ScFeSi2 (Cmce): calculated and measured properties

Density
- calculated, r2SCAN: 4.63 g/cm³
- expt.: 4.52 g/cm³ (X-ray density, X-ray diffraction)